First-principles data

## CsCl-type RhIn in Pm-3m, +1.5% biaxial strain in the (001) plane
PBEsol results
electronic density of states near the Fermi level (within about 0.2 eV): 0.523 states/eV per atom
⟨v_F⟩: 4.186 10⁵ m/s
strain-induced change in total energy: 0.647 meV/atom
direction-averaged in-plane stress σ_ip (positive for tension): 1.762 GPa

## trigonal BiInCuAu3 in P3m1
PBEsol results
V/N: 20.0 Å3/atom

## orthorhombic GaBN2 in Aem2, at p = 4 GPa
r²SCAN+rVV10 results
remark: doubtful
hole effective mass (harmonic mean over directions): 1.000 mₑ

## orthorhombic GaLi3Zr2 in Fmmm
MACE-MPA-0 (machine-learned potential) results
incompressibility: 59 GPa